Calculated properties

| Compound | Space group | Functional | Result |
|---|---|---|---|
| Al<sub>2</sub>Ga<sub>2</sub>InP<sub>5</sub> | No. 119 | PET-OMAD-S (machine-learned potential) | elastic constant C44 50.95 GPa; Poisson's ratio (Hill average) 0.281; Vickers hardness (empirical estimate) 5.939 GPa; longitudinal speed of sound in a polycrystal 5.975 km/s; transverse speed of sound in a polycrystal 3.297 km/s; elastic Debye temperature 394.9 K |
| Nb2Ni | I4/mcm | DFT-PBEsol | volume 15 Å³/atom |
| MgSe<sub>3</sub>TeZn<sub>3</sub> | No. 25 | DFT-r2SCAN | volume 25 Å³/atom |
| Hf2TaC3 | P-3m1 | DFT-r2SCAN | volume 12 Å³/atom |